Q: What does HSE06-D3(BJ)//r2SCAN+rVV10 give for the reaction O-H* + CoCp(CO)2 → O-Co(CO)2* + CpH (CoCp(CO)2 = dicarbonyl(cyclopentadienyl)cobalt) at a full inhibitor layer of acetic acid (bound by AcOH + OH* → C2H3O2* + H2O; 3.4 per nm²), less one molecule per cell, on amorphous SiO$_{2}$ surface with an OH density of 4.1 nm⁻² (1.45 nm² supercell) (remark: not checked against measurements; one patch of a glass that a learned potential made; the slab has a lower form)?
A: The ΔE‡ relative to the separated reactants is 1.64 eV, the activation barrier from the adsorbed state is 2.32 eV, the TS energy on the inhibited surface relative to that on the uninhibited surface, each at its best site is 0.60 eV, the reaction energy to the adsorbed products, relative to the separated reactants is 0.81 eV and the ΔE$_{rxn}$ (separated reactants → separated products) is 1.25 eV.

Task: estimate the HSE06-D3(BJ)//r2SCAN+rVV10 result for the reaction O-H* + SiMe2(nOct)(NMe2) → O-SiMe2(nOct)* + HNMe2 (SiMe2(nOct)(NMe2) = (dimethylamino)dimethyl(octyl)silane) on amorphous HfO$_{2}$ surface with an OH density of 6.7 nm⁻² (2.39 nm² supercell) (remark: not checked against measurements; one patch of a glass that a learned potential made).
Answer: reaction energy to the adsorbed products, relative to the separated reactants -2.12 eV, ΔE$_{rxn}$ (separated reactants → separated products) -1.41 eV and energy cost of desorbing the volatile by-product 0.70 eV

Q: What does transition-state theory on r2SCAN+rVV10 give for the reaction [CH3S]* + Mo(CO)6 → [CH3S]Mo(CO)5* + CO at a full inhibitor layer of methanethiol (bound by MeSH → CH3S* + ½ H2; 6.2 per nm²), less one molecule per cell, on clean TiN(100) (1.78 nm² surface unit cell, gas-phase pressure of 10 Pa) (remark: not checked against measurements; with estimated vibrations)?
A: The log10(r$_{net}$ / s⁻¹) per site at 150 °C, competing reactions neglected is -14.9, the log10(r$_{net}$ / s⁻¹) per site at 250 °C, competing reactions neglected is -12.4 and the log10(r$_{net}$ / s⁻¹) per site at 350 °C, competing reactions neglected is -10.7.

Task: estimate the HSE06-D3(BJ)//r2SCAN+rVV10 result for the reaction O-H* + Ru(cymene)(chd) → O-Ru(cymene)(chd·H)* (Ru(cymene)(chd) = (1,3-cyclohexadiene)(p-cymene)ruthenium) on wurtzite CoO(0001) with 5.7 bridging OH per nm² (a model of cobalt's native oxide) (1.40 nm² cell) (remark: not checked against measurements).
Answer: reaction energy to the adsorbed products, relative to the separated reactants -0.54 eV

Task: estimate the r2SCAN+rVV10 result for the reaction MoCl5 → MoCl4* + Cl* at a full inhibitor layer of (dimethylamino)trimethylsilane (bound by SiMe3(NMe2) → SiC3H9* + C2H6N*; 1.1 per nm²), less one molecule per cell, on Ru(0001), with a quarter layer of O in hcp hollows (2×2) (1.76 nm² cell) (remark: an unconfirmed saddle; other bonds change too).
Answer: transition-state Bader charge of the reacting Mo atom 1.60 e and transition-state Bader charge of the reacting Cl atom -0.49 e

Q: What does optB88-vdW//r2SCAN+rVV10 give for the reaction Ru(dmbd)(CO)2* + H2 → RuH(CO)2(dmbd·H)* on amorphous MoO3 with 4.1 OH per nm² (a model of molybdenum's native oxide), carrying the product of Ru(dmbd)(CO)3 → Ru(dmbd)(CO)2* + CO (1.46 nm² cell) (remark: not checked against measurements; one patch of a glass that a learned potential made; the precursor's own reaction is doubtful)?
A: The reaction energy to the adsorbed products, relative to the separated reactants is -0.35 eV.

Q: What does rev-vdW-DF2//r2SCAN+rVV10 give for pentakis(dimethylamido)tantalum adsorbed on a full inhibitor layer of acetic acid (bound by AcOH → C2H3O2* + ½ H2; 5.2 per nm²) on clean c-TaN(100), distorted (1.54 nm² supercell) (remark: not checked against measurements; its electronic state is in doubt; the ideal slab's distortion is peculiar to this cell)?
A: The E$_{ads}$ of the molecule (negative = bound) is -0.47 eV.

Task: estimate the transition-state theory on optB88-vdW//r2SCAN+rVV10 result for the reaction Ru(tmm)(CO)3 → Ru(tmm)(CO)2* + CO* (Ru(tmm)(CO)3 = tricarbonyl(trimethylenemethane)ruthenium) at a full inhibitor layer of diethyl sulfide (bound by Et2S → C4H9S* + ½ H2; 2.7 per nm²), less one molecule per cell, on bare copper(111) (1.48 nm² surface unit cell, gas-phase pressure of 10 Pa) (remark: not checked against measurements; the inhibitors move aside, over an unknown barrier; with estimated vibrations).
Answer: log10 k$_{r}$ (reverse reaction, k$_{r}$ in s⁻¹) at 250 °C 4.5 and lg(r$_{f}$ / s⁻¹) per site, reverse reaction excluded, T = 250 °C -2.8

Task: estimate the r2SCAN+rVV10 result for AlCl3 adsorbed on bare molybdenum(110) (1.12 nm² supercell).
Answer: dipole moment change per cell upon adsorption (positive end outward = positive) -0.24 e Å, adsorption-induced change in work function, ΔW 0.34 eV, ΔZPE for adsorption -0.01 eV and entropy change on adsorption (harmonic approximation, 250 °C, 1 bar) -157 J/(mol K)

Q: What does transition-state theory on HSE06-D3(BJ)//r2SCAN+rVV10 give for the reaction MoH2(C5H5)* + H2 → MoH3* + CpH on Si(100)-(2×1), with one H on each dimer atom, carrying the product of Si-H* + MoCp2H2 → Si-MoH2(C5H5)* + CpH (1.18 nm² surface unit cell, gas-phase pressure of 10 Pa) (remark: not checked against measurements; a barrierless path may exist; a higher saddle may lie on the way; the precursor's own reaction is doubtful; the product can fall back, so it assumes a further step that takes 1 s; the saddle covers only part of the step)?
A: The log10(r$_{net}$ / s⁻¹) per site at 150 °C, competing reactions neglected is -15.4, the log10(r$_{net}$ / s⁻¹) per site at 250 °C, competing reactions neglected is -13.0, the log10(r$_{net}$ / s⁻¹) per site at 350 °C, competing reactions neglected is -12.6 and the log10(r$_{net}$ / s⁻¹) per site at 450 °C, competing reactions neglected is -12.4.

Task: estimate the r2SCAN+rVV10 result for MoO2Cl2 adsorbed on a full inhibitor layer of aniline (bound by aniline → C6H6N* + ½ H2; 2.7 per nm²), less one molecule per cell, on bare tungsten(110) (1.48 nm² supercell).
Answer: shortest distance from the molecule's Mo to the surface's W 2.54 Å, shortest distance from the molecule's O to the surface's W 2.04 Å, elevation of the precursor's Mo above the highest non-hydrogen atom of the undisturbed layer -0.3 Å and Bader charge of the adsorbate -2.16 e

Q: What does r2SCAN+rVV10 give for the reaction O-H* + MoO2(acac)2 → O-MoO2(acac)* + Hacac (MoO2(acac)2 = bis(acetylacetonato)dioxomolybdenum) at a full inhibitor layer of (dimethylamino)trimethylsilane (bound by SiMe3(NMe2) + H* → SiC3H9* + C2H7N; 2.7 per nm²), less one molecule per cell, on amorphous Al$_{2}$O$_{3}$ surface with an OH density of 7.2 nm⁻² (1.11 nm² supercell) (remark: one patch of a glass that a learned potential made; the slab has a lower form)?
A: The transition-state Bader charge of the reacting H atom is 0.56 e and the transition-state Bader charge of the reacting Mo atom is 2.77 e.

Task: estimate the optB88-vdW//r2SCAN+rVV10 result for bis(ethylcyclopentadienyl)ruthenium adsorbed on a full inhibitor layer of aniline (bound by aniline + OH* → C6H6N* + H2O; 3.8 per nm²), less one molecule per cell, on disordered RuO2 layer on Ru(0001), with 3.8 OH per nm² (a model of ruthenium's native oxide) (1.57 nm² cell) (remark: not checked against measurements; its electronic state is in doubt; one patch of a glass that a learned potential made).
Answer: E$_{ads}$ of the molecule (negative = bound) -1.55 eV